We ran r2SCAN meta-GGA on Ca2GaGeN in P2_1/m, #11 (remark: may be too low, without LO-TO splitting) and found that its phonon cutoff frequency is 679 cm⁻¹.
We ran r2SCAN meta-GGA on PbZrO3 in Cm, #8 and found that its powder SHG coefficient is 3.31 pm/V, its max. d_SHG (all polarizations parallel) is 5.37 pm/V and its Miller δ is 0.036 pm/V.
We ran r2SCAN meta-GGA on La2W3O12 in C2/c, #15 and found that its dominant Raman mode frequency is 939 cm⁻¹, its area fraction of the most intense Raman line in per cent is 18, its scattering efficiency of the strongest Raman line is 190 ×10⁻⁹ per cm per sr, its total Raman scattering efficiency S is 1100 ×10⁻⁹ per cm per sr and its ⟨ε∞⟩ is 3.74.
We ran r2SCAN meta-GGA on PbPtF6 in R-3m, #166 (remark: has imaginary modes; without LO-TO splitting) and found that its highest phonon wavenumber at q = 0 (without LO–TO splitting) is 610 cm⁻¹.
We ran r2SCAN + SOC on holes in Cu2SnO3 in Imm2, #44 (remark: The undoped crystal's own electrons and holes change the coefficient by 10 μV/K or more up to 10²¹ per cm³ at 300 K, up to 10²¹ at 600 K and up to 10²¹ at 900 K, and the second set's often at heavier doping and lower temperature too. Those values, of which some even have their sign reversed, hang on the overlap, and on giving electrons and holes the same relaxation time. r2SCAN can close a real gap. HSE06 gives these bands no gap) and found that its maximum S²σ/τ at 300 K is 4.5 ×10¹⁰ W/(m K² s), its maximum S²σ/τ at 600 K is 4.6 ×10¹⁰ W/(m K² s) and its maximum S²σ/τ at 900 K is 1.1 ×10¹⁰ W/(m K² s).
When GeSiO4 in P3121 (at 300 K) is calculated with r2SCAN meta-GGA, the frequency ω at which the normalized cumulative κL reaches 50% is 56 cm⁻¹ and the frequency ω at which the normalized cumulative κL reaches 90% is 160 cm⁻¹.
When LiHF2 in R-3m, #166 is calculated with r2SCAN meta-GGA, the wavenumber of the most intense infrared band is 1518 cm⁻¹, the IIR of the strongest band is 3646 km/mol, the total intensity of the IR-active modes is 5185 km/mol and the highest polar longitudinal optical phonon frequency is 2314 cm⁻¹.
We ran r2SCAN+U on AgCrOF4 in P-1, #2 (at T = 300 K) (remark: metallic, and in good metals electrons carry most of the heat; the lattice part leaves out scattering by electrons, so may be too high) and found that its κph ∥ a is 4.2 W/m-K, its b-axis lattice thermal conductivity is 2.3 W/m-K and its c-axis lattice thermal conductivity is 3.5 W/m-K.